{"formula": "Cu₂MgSiSe₃S", "sg": "#8", "xc": "r2SCAN", "bulk/shear modulus ratio": 2.52, "longitudinal wave speed cL [km s⁻¹]": 4.91, "shear-wave speed cs [km s⁻¹]": 2.50, "mean acoustic wave velocity [km s⁻¹]": 2.80, "T_Debye [K]": 302, "κ_min [W/(m·K)]": 0.72}
{"formula": "Mo₄ZnAlC₂", "sg": "#187", "xc": "r2SCAN", "number of electrons in occupied 2p states per C atom": 3.1, "centroid of the occupied C 2p PDOS (EF = 0) [eV]": -5.71}